Computed values

formula & space group & functional & reflection dip wavelength λ_dip [nm] & reflectance at the dip [%] \\
\hline
ZrNbAu intermetallic & No. 129 & r²SCAN & 600 & 50 \\
calcium rhodium zinc boride (CaRh₂Zn₂B) & No. 123 & r²SCAN & 470 & 40 \\
Ca₃Pt₂Sn₄ intermetallic & No. 12 & r²SCAN & 550 & 43 \\
ZrTi₄Ni₂ intermetallic & No. 65 & r²SCAN & 400 & 49 \\
Cu₂HfIn₂Pt₂Zr & No. 115 & r²SCAN & 460 & 41 \\
Zr₆Pd₅Au intermetallic & No. 12 & r²SCAN & 410 & 34 \\
YAgAu₂Zn₂ intermetallic & No. 164 & r²SCAN & 410 & 43 \\
Mo2Pd3 & I4/mmm & r²SCAN & 430 & 57 \\
Ag₂SbTe₃ & No. 71 & r²SCAN+rVV10 & 600 & 56 \\
FeGaAl intermetallic & No. 107 & r²SCAN & 530 & 49 \\
copper gold silicide (CuAuSi₂) & No. 10 & r²SCAN & 540 & 44 \\
Ta₄Rh₃ intermetallic & No. 191 & r²SCAN & 440 & 59 \\
PS₃Se₂Y₆ & No. 12 & r²SCAN & 450 & 8 \\
Ti5Co & P63/mmc & r²SCAN & 420 & 53 \\
PSe₅Ti₄ & No. 12 & r²SCAN & 440 & 30 \\
Mg3Ag5 & P4/mmm & r²SCAN & 460 & 64 \\
HfPdCuAl intermetallic & No. 187 & r²SCAN & 410 & 41 \\
ThRh₂Ga intermetallic & No. 194 & r²SCAN & 650 & 51 \\
Cu₂GeHgSe₂Te₂ & No. 5 & r²SCAN+rVV10 & 460 & 31 \\
magnesium ruthenium germanide (Mg₂RuGe₂) & No. 12 & r²SCAN & 470 & 45 \\
Ti₅Rh₆Zn intermetallic & No. 71 & r²SCAN & 630 & 46 \\
Cu₂Ga₃NiSc₂Zr & No. 38 & r²SCAN & 400 & 46 \\
barium scandium tin oxide (BaSc₂Sn₂O) & No. 123 & r²SCAN & 410 & 36 \\
LaNiOP & No. 129 & r²SCAN & 570 & 25 \\
Sc2HfRh3 & P4/mmm & r²SCAN & 420 & 31 \\
Ba₂MgZn₃Al₄ intermetallic & No. 115 & r²SCAN & 420 & 54 \\
yttrium nickel palladium germanide (YNiPdGe₂) & No. 119 & r²SCAN & 570 & 39 \\
calcium actinium thallium nitride (CaAc₂TlN) & No. 123 & r²SCAN+rVV10 & 520 & 43 \\
Pd5SbSe2 & I4/mmm & r²SCAN+rVV10 & 700 & 52 \\
scandium manganese carbide (ScMnC₂) & No. 194 & r²SCAN & 580 & 41 \\
calcium scandium selenide (CaSc₄Se₅) & No. 12 & r²SCAN & 480 & 6 \\
Sr2Ag3GaGe4 & P-4m2 & r²SCAN & 610 & 49 \\